zinc-blende aluminium phosphide, Bi on the Al site; DD-RSH-CAM; nearest-neighbour Bi–P distance, charge state +2 2.57 Å; Bi displacement from the ideal lattice site, charge state +2 0.08 Å; nearest-neighbour Bi–P distance, charge state +1 2.62 Å; Bi displacement from the ideal lattice site, charge state +1 0.01 Å; nearest-neighbour Bi–P distance, charge state 0 2.65 Å; Bi displacement from the ideal lattice site, charge state 0 0.19 Å